First-principles data

- a-SiO2 surface with OH coverage of 4.1 nm⁻², etch step (*O)Si(OH)3 + H2O(g) → *OH + Si(OH)4(g) (H2O breaking the last Si-O back bond; once the site has reacted with 2 H2O), at the silicon atom originally bound to oxygen at 1.61, 1.61, 1.63 and 1.65 Å, with the 1.63 Å bond being cleaved, 1.45 nm² slab model: RPBE//r2SCAN+rVV10 (remark: not checked against measurements; a better way to the gas may need less; one patch of a glass that a learned potential made; one site of one small amorphous model; the surface is metastable, as it has a lower form) energy required to desorb the volatile reaction product 0.36 eV
- β-Si3N4(0001) with 6.0 surface NH2 and 6.0 surface NH species per square nanometre, reaction N-H* + Hf(NEt2)4 → N-Hf(NEt2)3* + HNEt2 (first ligand exchange), slab model with a 1.50 nm² lateral cell: RPBE//r2SCAN+rVV10 (remark: not checked against measurements; includes a rearrangement after desorption) E_des (product) -2.15 eV
- Si(111), with one F on each top Si atom, etch step (*Si)SiF3 + F2(g) → *SiF + SiF4(g) (F2 breaking the last Si-Si back bond; once the site has reacted with 2 F2), 1.15 nm² cell: r2SCAN+rVV10 (remark: not checked against measurements; a better way to the gas may need less; an adsorbed atom starts beneath the surface; other bonds change too; the product probably lies well above its usual form) reaction energy of the product desorption step 0.40 eV
- fluorinated wz-ZnO(10-10), 11.9 F nm⁻², ligand transfer F* + HCl → Cl* + HF, which hands Cl to a top Zn atom (originally bonded to 4 F and 1 O), periodic surface cell, 1.34 nm² in area: rev-vdW-DF2//r2SCAN+rVV10 (remark: not checked against measurements; includes a rearrangement after desorption; the surface is metastable, as it has a lower form) reaction energy of the product desorption step -0.13 eV
- InP(100)-(2×2), ending in P dimers with one H each, etch step *In + *PH2 + HF(g) → *In-F + PH3(g) (HF turning PH2 into PH3; once the site has reacted with 1 HF), periodic surface cell, 1.39 nm² in area: HSE06-D3(BJ)//r2SCAN+rVV10 (remark: not checked against measurements; a better way to the gas may need less; its electronic state is in doubt; the product is barely a minimum) reaction energy of the product desorption step 2.46 eV
- m-ZrO2(-111), clean surface, etch step *OH + *OH → *O + H2O(g) (H2O forming from OH and a neighbouring OH; once the site has reacted with 2 HBr), periodic surface cell, 1.33 nm² in area: RPBE//r2SCAN+rVV10 (remark: not checked against measurements; a better way to the gas may need less) reaction energy of the product desorption step 1.03 eV
- otherwise clean Ge(001)-2×1, with its top layer of Si, reaction H* + H* → H2(g) (recombinative desorption) at neighbouring atoms of two dimers in one row (Si-H and Si-H), 2.56 nm² cell: RPBE//r2SCAN+rVV10 (remark: not checked against measurements; a bare dimer is flat rather than buckled in some state; a state with two lone dangling bonds may have a lower, spin-polarized form; includes a rearrangement after desorption) E_des (product) -0.49 eV
- OH/H-terminated Ge(100)-(2×1), one of each per dimer, with all OH groups on the same side of the dimer row, reaction O-H* + SiH3(NiPr2) → O-SiH3* + HNiPr2 (first ligand exchange), slab model with a 1.28 nm² lateral cell: ωB97M-V//r2SCAN+rVV10 (remark: not checked against measurements; includes a rearrangement after desorption; the by-product is still bonded) E_des (product) -0.12 eV
- (111) surface of silver carrying 3.5 Br per nm² on the terrace, etch step *AgBr + *Br → AgBr2(g) (the Ag is an adatom, and takes Br from the terrace), periodic surface cell, 1.15 nm² in area: rev-vdW-DF2//r2SCAN+rVV10 (remark: not checked against measurements; its electronic state is in doubt; the open-shell product is less sure) reaction energy of the product desorption step 2.92 eV, E_des (from the most stable adsorbed form found) 3.23 eV
- zinc-blende ZnS(110), with one H2S for each top Zn, a third of them split into SH and H, etch step *Zn + *SH + HBr(g) → *Zn-Br + H2S(g) (HBr turning SH into H2S), periodic surface cell, 1.22 nm² in area: HSE06-D3(BJ)//r2SCAN+rVV10 (remark: not checked against measurements; includes a rearrangement after desorption; the product is barely a minimum; the reference surface relaxed to a lower form) reaction energy of the product desorption step -0.43 eV
- bare tetragonal SrTiO3(001), SrO-ended, etch step *OH + *OH → *O + H2O(g) (H2O forming from OH and a neighbouring OH; once the site has reacted with 2 HCl), 1.21 nm² cell: HSE06-D3(BJ)//r2SCAN+rVV10 (remark: not checked against measurements; the product is barely a minimum) reaction energy of the product desorption step 1.05 eV
- Mo(110) with 3.6 Cl per nm² on its terrace, etch step *MoCl3 + *Cl → MoCl4(g) (the Mo is an adatom, and takes Cl from the terrace), 1.12 nm² cell: rev-vdW-DF2//r2SCAN+rVV10 (remark: not checked against measurements; a structure isn't fully relaxed; its electronic state is in doubt; the open-shell product is less sure) reaction energy of the product desorption step 5.52 eV
- 4H-SiC(0001), with one OH on each top Si atom, reaction O-H* + Hf(NMe2)4 → O-Hf(NMe2)3* + HNMe2 (first ligand exchange), slab model with a 0.98 nm² lateral cell: rev-vdW-DF2//r2SCAN+rVV10 (remark: not checked against measurements; includes a rearrangement after desorption; on the hexagonally stacked one of this polytype's two terraces; other bonds change too) E_des (product) -0.55 eV
- (110) surface of niobium carrying 0.8 F per nm² on the terrace, etch step *NbF4 + *F → NbF5(g) (the Nb is an adatom, and takes F from the terrace), periodic surface cell, 1.23 nm² in area: RPBE//r2SCAN+rVV10 (remark: not checked against measurements; its electronic state is in doubt; other bonds change too) E_des (from the most stable adsorbed form found) 1.16 eV
- bare (0001) face of alpha-phase Al2O3, etch step *Al + *OH + HF(g) → *Al-F + H2O(g) (HF turning OH into H2O; once the site has reacted with 1 HF), periodic surface cell, 1.37 nm² in area: rev-vdW-DF2//r2SCAN+rVV10 (remark: not checked against measurements; a better way to the gas may need less; a surface atom is also pulled from its site) reaction energy of the product desorption step 1.23 eV
- hydroxylated monoclinic HfO2(-111) with 2.3 terminal and 2.3 bridging OH/nm², reaction O-H* + WF6 → O-WF5* + HF (first ligand exchange), slab model with a 1.31 nm² lateral cell: rev-vdW-DF2//r2SCAN+rVV10 (remark: not checked against measurements; includes a rearrangement after desorption; other bonds change too) E_des (product) -0.07 eV
- (0001) surface of ruthenium carrying 1.0 Cl per nm² on the terrace, etch step *RuO2 + *Cl → RuO2Cl(g) (the Ru is an adatom, and takes Cl from the terrace), periodic surface cell, 1.01 nm² in area: rev-vdW-DF2//r2SCAN+rVV10 (remark: not checked against measurements; a structure isn't fully relaxed; its electronic state is in doubt; the open-shell product is less sure) reaction energy of the product desorption step 4.22 eV